Simulation summary

Within PBEsol, β-MgH$_{2}$ in Pa-3, #205 is found to have an energy relative to the rutile structure of 17.73 meV/atom.

Within GW (G0W0 from PBE), Cd₄SSeTe₂ in No. 156 is found to have a calculated smallest direct gap of 0.710 eV.

BiSbS$_{3}$ in R3m, #160 was studied in PBE+D3, where its volume equals 25.2 Å³/atom.

Within PBE, Ga$_{2}$MgSb$_{2}$ in R-3m, #166 is found to have a volume of 26.9 Å³/atom.

Al$_{2}$ScLaO$_{6}$ in I-42m, #121 was studied in AM05, where its hole mass (harmonic mean over directions) equals 1.039 m_e.

Within LDA, MoWS$_{2}$Se$_{2}$ in P-6m2, #187 is found to have a mean electron mass of 0.63 m_e.

Sn$_{5}$O$_{6}$ in P2$_{1}$/c, #14 was studied in rev-vdW-DF2, where its lattice constant a equals 13.73 Å, its lattice constant b equals 4.914 Å, its lattice constant c equals 5.845 Å, its density equals 5.810 g/cm³, its mean distance to the nearest neighbour equals 2.093 Å and its β of the conventional cell equals 91.90 °.

PtFeSr in Imma, #74 (+2.4% strain along the [100] axis, no transverse cell relaxation) was studied in PET-OMat-S (machine-learned potential), where its energy relative to the unstrained cell equals 5.497 meV/atom and its uniaxial stress, positive in tension equals 3.513 GPa.

Within GFN1-xTB (tight binding), AlGaP$_{2}$ in P-4m2, #115 (+1.5% strain along the [001] axis, no transverse cell relaxation) is found to have an energy relative to the unstrained cell of 1.574 meV/atom and a uniaxial stress, positive in tension of 1.526 GPa.

Within AM05, SnGe$_{9}$ in R3m, #160 (-3.6% [1-100] uniaxial strain) (remark: doubtful: the k-mesh, or the interpolation on it, may be too coarse) is found to have a density of states within about 0.2 eV of the Fermi level of 0.055 states/eV per atom.

InGa2Al2As5 in I-4m2 (+3% biaxial strain in the (001) plane) was studied in HSE06+D3(BJ), where its calculated smallest direct gap equals 1.119 eV.

Within rev-vdW-DF2, Sc$_{2}$YB$_{2}$N$_{5}$ in Immm, #71 is found to have a density of states within about 0.2 eV of the Fermi level of 0.170 states/eV per atom.

Fe$_{4}$ScGd in F-43m, #216 (under 12 GPa) was studied in MACE-MPA-0 (machine-learned potential) (remark: not the ground state), where its volume equals 14.0 Å³/atom.

Within r2SCAN, SiGa in F-43m, #216 is found to have a density of states within about 0.2 eV of the Fermi level of 0.563 states/eV per atom, a mean Fermi velocity of 7.939 10⁵ m/s, an elastic constant C11 of 64.54 GPa, an elastic constant C12 of 69.50 GPa and an elastic constant C44 of 9.02 GPa.

Within PBE, ZnMg$_{3}$O$_{4}$ in R-3m, #166 is found to have a shear modulus (Hill average) of 95.23 GPa, a Young's modulus (Hill average) of 237.2 GPa, an energy relative to the P3m1 structure of -29.07 meV/atom, a Poisson's ratio (Hill average) of 0.245 and a longitudinal speed of sound in a polycrystal of 8.091 km/s.

MnCdTe$_{2}$ in R3m, #160 (-2.25% strain along the [11-20] axis, no transverse cell relaxation) was studied in PBE (remark: not the ground state), where its mean distance to the nearest neighbour equals 2.752 Å, its shortest distance from Te to its first shell of neighbours equals 2.713 Å and its longest distance from Te to its first shell of neighbours equals 2.846 Å.

willemite-II Si$_{3}$N$_{4}$ in I-43d, #220 (biaxially strained by -3% in the (110) plane) was studied in GLLB-SC (remark: doubtful), where its mean electron mass equals 0.62 m_e. In experiments on Si3N4 (amorphous), the electron mass is 0.5 m_e (film, approximate value).

Within LDA, Y$_{2}$MgGeS$_{6}$ in P-6m2, #187 (under 4 GPa) is found to have a volume of 21.2 Å³/atom.

Within PBEsol+D3(BJ), CsNSe in Amm2, #38 is found to have a volume of 24.8 Å³/atom.

BaPbZr2O6 in P4/mmm was studied in PET-MAD-S 1.6 (machine-learned potential), where its volume equals 14.6 Å³/atom.

3R-WS$_{2}$ in R3m, #160 (+1.6% [11-20] uniaxial strain) was studied in optB88-vdW, where its energy relative to the unstrained cell equals 3.110 meV/atom and its uniaxial stress, positive in tension equals 3.327 GPa.

Within PET-OMAD-S (machine-learned potential), TaCo3 in R-3m (-1.2% biaxial strain in the (0001) plane) is found to have an energy relative to the unstrained cell of 5.406 meV/atom and a mean in-plane stress, positive in tension of -6.517 GPa.

A 2D form of ZrS$_{2}$ (at the lattice parameters of SnS$_{2}$) was studied in LDA, where its mean distance to the nearest neighbour equals 2.537 Å, its height between the outermost atoms equals 2.877 Å and its mean distance from the Zr site to its 6 nearest neighbours equals 2.537 Å.

Within PET-OMat-S (machine-learned potential), MgSrO$_{2}$ in Pnma, #62 is found to have a shear modulus (Hill average) of 64.04 GPa, a Young's modulus (Hill average) of 158.1 GPa, a Poisson's ratio (Hill average) of 0.234, a longitudinal speed of sound in a polycrystal of 6.490 km/s, a transverse speed of sound in a polycrystal of 3.824 km/s and an elastic Debye temperature of 528.0 K.

TaSiC$_{2}$ in P3m1, #156 (ordering with P3m1 symmetry, 38% of pairs unlike) was studied in SevenNet-0 (machine-learned potential), where its shear modulus (Hill average) equals 71.17 GPa, its Young's modulus (Hill average) equals 191.3 GPa, its highest zone-centre vibration of the computed cell equals 826.9 cm⁻¹, its energy relative to the P63mc order equals -35.85 meV/atom, its Poisson's ratio (Hill average) equals 0.344 and its longitudinal speed of sound in a polycrystal equals 6.138 km/s.

GeTa$_{4}$C$_{4}$Sn in P3m1, #156 was studied in AM05 (remark: doubtful: it includes the strain energy of another functional's geometry), where its energy of formation equals 0.20 eV/atom.

MoVS$_{5}$ in I4mm, #107 (under 2 GPa) was studied in PBE, where its volume equals 29.4 Å³/atom.

B$_{6}$N$_{5}$P in Cm, #8 (+2% (010) biaxial strain, out-of-plane dimension fixed) was studied in r2SCAN (remark: doubtful), where its hole mass (harmonic mean over directions) equals 0.317 m_e.

Within PBEsol, SrTaNO2 in Pmc21 is found to have a bulk modulus of 170 GPa.

Within SevenNet-l3i5 (machine-learned potential), Ga$_{3}$ScO$_{6}$ in R3, #146 is found to have an elastic constant C44 of 64.80 GPa, a Poisson's ratio (Hill average) of 0.323, a longitudinal speed of sound in a polycrystal of 7.130 km/s, a transverse speed of sound in a polycrystal of 3.647 km/s and an elastic Debye temperature of 554.9 K.

Ag5CuSn2 in Pmm2 was studied in MACE-MPA-0 (machine-learned potential), where its volume equals 18.6 Å³/atom.

Al$_{4}$NiIr$_{2}$Mn in Cmmm, #65 was studied in SevenNet-l3i5 (machine-learned potential), where its shear modulus (Hill average) equals 47.18 GPa and its Young's modulus (Hill average) equals 129.4 GPa.